Calculated properties

| crystal | space group | case | method | electron effective mass [m_e] |
|---|---|---|---|---|
| GaAl7N8 | P3m1 | on the lattice of InAl7N8 | DFT (PBEsol) | 0.29 |